{"formula": "monoclinic ZrO2", "case": "Nb–O complex (Nb_{Zr}–O_{i}), charge -2, spin 1/2, about C1 symmetry, nucleus: O with 2 Zr at 2.05 to 2.08 Å and 1 Nb at 2.14 Å, 2.14 Å from the atom with the most spin", "xc": "HSE06", "a_iso(¹⁷O) [MHz]": 0.63, "electron–nuclear dipolar coupling constant T for ¹⁷O (A∥ = A_iso + 2T) [MHz]": -2.52, "¹⁷O NQCC [MHz]": 2.54, "quadrupole asymmetry parameter": 0.39, "net spin within the atom's Voronoi cell [electrons]": 0.015, "p-orbital spin population in the atom's PAW sphere [electrons]": -0.001}
{"formula": "sapphire (Al2O3)", "case": "C–Zr complex (C_{Al}–Zr_{Al}), charge +1, spin 1/2, about C3 symmetry, nucleus: O with 4 Al at 1.84 to 2.00 Å, 3.86 Å from the atom with the most spin, mean of 3 alike", "xc": "r2SCAN on HSE06 geometries", "remark": "this charge is never the stable one; in a test radical the isotropic part was over 25% off the all-electron value", "a_iso(¹⁷O) [MHz]": -6.86, "electron–nuclear dipolar coupling constant T for ¹⁷O (A∥ = A_iso + 2T) [MHz]": -0.83}